DFT results

transition-state theory on r2SCAN+rVV10 predicts that (cyclopentadienyl)tris(dimethylamido)hafnium adsorbed on a full inhibitor layer of trimethoxy(phenyl)silane (bound by SiPh(OMe)3 + H* → SiC8H11O2* + CH4O; 2.1 per nm²) on amorphous SiO2 surface bearing 4.1 OH groups per nm² (1.45 nm² periodic slab model) (remark: not checked against measurements; one patch of a glass that a learned potential made; the slab has a lower form; with estimated vibrations) has a kB T² d ln k_des/dT for molecular desorption at 250 °C of 0.67 eV, a lg(A/s⁻¹) for desorption of the undissociated molecule, T = 250 °C of 19.1, a base-10 logarithm of the rate constant for desorption of the intact molecule in s⁻¹ at 150 °C of 11.2 and a base-10 logarithm of the rate constant for desorption of the intact molecule in s⁻¹ at 250 °C of 12.7.

transition-state theory on rev-vdW-DF2//r2SCAN+rVV10 gives RuO4 adsorbed on a full inhibitor layer of benzenethiol (bound by PhSH + NH2* → C6H5S* + NH3; 3.4 per nm²), less one molecule per cell, on amorphous Si3N4 with 4.3 NH2 and 4.3 NH per nm² (1.16 nm² cell) (remark: not checked against measurements; one patch of a glass that a learned potential made; the slab has a lower form; with estimated vibrations) a kB T² d ln k_des/dT for molecular desorption at 250 °C of 0.29 eV, a base-10 logarithm of the rate constant for desorption of the intact molecule in s⁻¹ at 150 °C of 11.9, a base-10 logarithm of the rate constant for desorption of the intact molecule in s⁻¹ at 250 °C of 12.6 and a base-10 logarithm of the rate constant for desorption of the intact molecule in s⁻¹ at 350 °C of 13.0.

transition-state theory on optB88-vdW//r2SCAN+rVV10 gives (cyclopentadienyl)tris(dimethylamido)hafnium adsorbed on a full inhibitor layer of trichloro(propyl)silane (bound by Si(nPr)Cl3 → SiC3H7Cl* + 2 Cl*; 1.3 per nm²) on clean (0001) surface of ruthenium (1.57 nm² periodic slab model) (remark: not checked against measurements; with estimated vibrations) a kB T² d ln k_des/dT for molecular desorption at 250 °C of 2.51 eV, a base-10 logarithm of the rate constant for desorption of the intact molecule in s⁻¹ at 150 °C of -6.1, a base-10 logarithm of the rate constant for desorption of the intact molecule in s⁻¹ at 250 °C of -0.4 and a base-10 logarithm of the rate constant for desorption of the intact molecule in s⁻¹ at 350 °C of 3.5.